Computed values

B at a subsurface interstitial site of Si-terminated NbSi2(10-12), most stable subsurface site at depths of 2.15 to 4.3 Å, 1.0 B per nm²
functional: rev-vdW-DF2
B local vibrational mode (LVM) frequency, lowest of three, host frozen: 485 1/cm
B vib. freq. (fixed host, 2nd highest of 3 modes): 550 1/cm
largest of the three boron vibration frequencies in the rigid-lattice approximation: 645 1/cm

added boron atom in amorphous Ta36Si14N50, single cell, most stable site, Ta neighbors at 2.15, 2.16, 2.17, 2.17, 2.21, 2.22 Å
functional: r²SCAN
remark: a most stable site has a host atom moved to another place, and a lower one may have been missed; a learned potential made the glass
ν_min of the three B modes (host fixed): 714 1/cm
intermediate of the three vibrational eigenfrequencies of the B atom in a static host: 751 1/cm
highest of the three local vibrational mode (LVM) frequencies of B in the frozen host: 786 1/cm

B at a subsurface interstitial site of Si-terminated ZrSi2(021), axes c < a < b, 1.6×10¹⁴ B atoms/cm², most stable site 2.58–5.16 Å deep
functional: rev-vdW-DF2
remark: metastable, as a structure with a displaced host atom lies lower
B local vibrational mode (LVM) frequency, lowest of three, host frozen: 260 1/cm
B vib. freq. (fixed host, 2nd highest of 3 modes): 341 1/cm
largest of the three boron vibration frequencies in the rigid-lattice approximation: 459 1/cm

saddle point for B diffusing into stepped Ru(10-15), B areal density 1.0 nm⁻², path endpoints: lowest-energy sites on the surface and up to 2.15 Å below it
functional: rev-vdW-DF2
remark: the highest saddle may be that of a move along the surface; the saddle leads to a state with a displaced host atom
frozen-host vibration frequency of the boron atom for the softer of its two modes transverse to the path: 278 1/cm
higher of the two B vibrational frequencies perpendicular to the path (host atoms fixed): 682 1/cm

the transition state for diffusion of B into the Nb(110) surface, 1.6 B atoms/nm², between its most stable site on the surface and that up to 2.15 Å deep
functional: rev-vdW-DF2
frozen-host vibration frequency of the boron atom for the softer of its two modes transverse to the path: 521 1/cm
higher of the two B vibrational frequencies perpendicular to the path (host atoms fixed): 612 1/cm